First-principles data

HSE06 run on AlAsGa2P2 (Imm2, #44), biaxial ε∥ = +2%, (010) plane finished: theoretical band gap = 2.1 eV
LDA run on Al5As3P2 (I-4m2, #119), +2% biaxial strain in (110), no Poisson relaxation finished: theoretical band gap = 1.4 eV
PBEsol+U run on lanthanum nickel borocarbide (I4/mmm, #139) finished: theoretical band gap = 0.0 eV
evGW@r2SCAN run on Hf2O8SiSn (Cmmm, #65), constrained to the SnGe2SiO8 lattice finished: theoretical band gap = 5.2 eV